Computed values

Rb2UTiO6 in Amm2 by r2SCAN -> crystallographic density Dx 6.15 g cm⁻³, E_coh 5.78 eV atom⁻¹
K2PdCl4 (potassium tetrachloropalladate(II)) in P4/mmm by r2SCAN -> heat of formation -1.62 eV atom⁻¹; vs experimental value: formation enthalpy = -259 kcal/mol
Ta2B2O7(C2O4) in Cm by PBE (remark: without LO-TO splitting) -> highest Γ-point phonon frequency 1692 1/cm
Rb2HfAs2 in Ibam, temperature: 300 by Boltzmann equation in PET-OMAD, on a structure that the potential relaxed and DFT didn't -> mean LTC at 300 K (phonon Boltzmann equation, machine-learned force field) 0.77 W/mK, highest principal lattice thermal conductivity at 300 K from the Peierls–Boltzmann equation with a machine-learned force field 1.36 W/mK, min. principal κL (300 K, BTE, MLIP) 0.38 W/mK, ratio of maximum to minimum directional lattice thermal conductivity at 300 K from the Boltzmann transport equation with a machine learning interatomic potential 3.53, mean lattice contribution to the thermal conductivity at 300 K with all elements monoisotopic (Boltzmann equation, machine-learnt potential) 0.77 W/mK, average phonon broadening relative to mode frequency at 300 K from the BTE with a machine-learning force field 3.5 %
Sc2CCl in P63/mmc by PBEsol -> ρ(300 K) 28.1 μΩ cm
K2Ge3O7 in P42/mnm by the Bethe-Salpeter equation (on r2SCAN's bands, from G0W0's gap) -> calculated optical gap (first bright exciton, based on the G₀W₀ band gap) 4.86 eV
Rb2PdH4 in I4/mmm by HSE06 -> calculated band gap 3.83 eV
LuRu3C in Pm-3m by r2SCAN -> magnetization M 0.00 μB/atom